Simulation summary

TPSSh predicts that Zn2HgBiI3 (Pm) (remark: doubtful: it includes the strain energy of another functional's geometry) has an energy of mixing ΔE_mix (reference states: Hg3BiI3 and Zn3BiI3, both in space group Pm) of -11.63 meV atom⁻¹. DFT-r2SCAN gives ZnHg2BiI3 (Pm) (remark: doubtful: the cell and its end members may not have kept one structure) an energy of mixing ΔE_mix (reference states: Hg3BiI3 and Zn3BiI3, both in space group Pm) of 17.41 meV atom⁻¹.